Simulation summary

[r²SCAN] NbVCo10 [C2/m] (remark: doubtful): mean bond length at the V site for 12-fold coordination = 2.540 Å, mean bond length at the Nb site for 12-fold coordination = 2.572 Å